Simulation summary

Sr2FeNbO6 (P4/mmm) was studied in r2SCAN+rVV10, where its net spin moment equals 0.5 μ_B/atom.